Ba6Mg23 in Fm-3m / r2SCAN meta-GGA / energy of formation -0.1 eV per atom
ordered ScCd0.75Zn0.25 in P4/mmm, No. 123 / r2SCAN meta-GGA / energy of formation -0.3 eV per atom